aluminium antimonide, neutral Sb monovacancy, 32-atom cell / DFT-PBEsol (remark: doubtful) / total spin magnetic moment of the cell 0.333 Bohr magnetons / largest on-site spin moment 0.049 Bohr magnetons
CuAlCr4S8 (I-4m2, no. 119), Sn dopant on a Cr site, 1 in 8 / DFT-PBE / total spin magnetic moment of the cell 20 Bohr magnetons / largest on-site spin moment 2.666 Bohr magnetons
smithsonite (zinc(II) carbonate) (R-3c, no. 167), neutral Zn monovacancy, 40-atom cell / DFT-PBEsol (remark: doubtful: the moment doesn't fit the electron count, so bands are partly filled on this k-mesh) / total spin magnetic moment of the cell 1.808 Bohr magnetons / largest on-site spin moment 0.065 Bohr magnetons
scheelite hafnium germanate, Al dopant on a Ge site, 1 in 4 / AM05 / total spin magnetic moment of the cell 0.994 Bohr magnetons / largest on-site spin moment 0.104 Bohr magnetons